At the binary-encounter-Bethe (BEB) theory on G0W0 levels//ωB97X-D3(BJ) level, gaseous GaMeBr2 (name: dibromo(methyl)gallium) (remark: not checked against measurements) shows a ⟨σ_ion v⟩ for Maxwellian electrons at kT_e = 2 eV of 4.2e-16 m³/s, a ⟨σ_ion v⟩ for Maxwellian electrons at kT_e = 3 eV of 3.5e-15 m³/s, a ⟨σ_ion v⟩ for Maxwellian electrons at kT_e = 5 eV of 2.3e-14 m³/s and a ⟨σ_ion v⟩ for Maxwellian electrons at kT_e = 10 eV of 1.1e-13 m³/s. According to rev-vdW-DF2, Rh(acac)(CO)2 on Rh(111) pre-covered with 15.9 Zn atoms per nm² (1.57 nm² cell, acac: acetylacetonate) has a minimum adsorbate–surface Rh–Zn distance of 3.03 Å, a maximum C-C bond length within the adsorbate of 1.50 Å, a length of the Rh–O bond in the adsorbed state of 2.05 Å, a d_max(C-O) within the adsorbate of 1.29 Å and a length of the Rh–C bond in the adsorbed state of 1.85 Å.